## Zn2CoLa5 in Pbam, No. 55
r2SCAN results
spectral extent of optical hyperbolicity: 0.00 eV
mean interband ε″ (800–2500 nm): 42

## PbPd2Ho2 in P4/mbm, No. 127
r2SCAN results
spectral extent of optical hyperbolicity: 0.00 eV
mean interband ε″ (800–2500 nm): 35

## BiMg2Se in R-3m, No. 166
r2SCAN results
spectral extent of optical hyperbolicity: 1.00 eV
mean interband ε″ (800–2500 nm): 1.4

## AlY5S4 in I4/m, No. 87
r2SCAN results
spectral extent of optical hyperbolicity: 0.00 eV
mean interband ε″ (800–2500 nm): 17

## Pt4Sr2GeAs3 in P-4m2, No. 115
r2SCAN results
spectral extent of optical hyperbolicity: 0.00 eV
mean interband ε″ (800–2500 nm): 28

## GaZn2Ir2 in P4/mbm, No. 127
r2SCAN results
spectral extent of optical hyperbolicity: 0.97 eV
mean interband ε″ (800–2500 nm): 10

## MnMgSc2 in P4/mmm, No. 123
r2SCAN results
spectral extent of optical hyperbolicity: 0.00 eV
mean interband ε″ (800–2500 nm): 28

## AgPd2NiSc4 in R-3m, No. 166
r2SCAN results
spectral extent of optical hyperbolicity: 0.00 eV
mean interband ε″ (800–2500 nm): 13

## PtTi4N2 in Cmcm, No. 63
r2SCAN results
spectral extent of optical hyperbolicity: 0.00 eV
mean interband ε″ (800–2500 nm): 40

## Ca3RhPd in Fmmm
r2SCAN results
spectral extent of optical hyperbolicity: 0.00 eV
mean interband ε″ (800–2500 nm): 19

## Sr3Zn11 in Immm
r2SCAN results
spectral extent of optical hyperbolicity: 0.00 eV
mean interband ε″ (800–2500 nm): 56

## Mg3Ni2Cu in Cmmm
r2SCAN results
spectral extent of optical hyperbolicity: 0.00 eV
mean interband ε″ (800–2500 nm): 24